First-principles data

We ran PET-OMat-S (machine-learned potential) on Pb<sub>5</sub>S<sub>3</sub>SeTe (#160) and found that its volume is 29.2 Å³/atom. When the (11-20) CaPbS<sub>2</sub> surface (#166) (thickness t = 8.1 Å) is calculated with PET-OMAD-S (machine-learned potential), the surface energy is 0.61 J/m2. We ran AM05 on a neutral missing O atom (VO) (3-fold site) in bismuth antimonate (#65) (24-atom host supercell, chemical potentials taken from the elemental phases) (remark: doubtful: it includes the strain energy of another functional's geometry) and found that its defect formation energy is 1.59 eV. When Li<sub>4</sub>PCl (#166) is calculated with DFT (PBE) (remark: doubtful), the mean electronic relative permittivity is 4.564.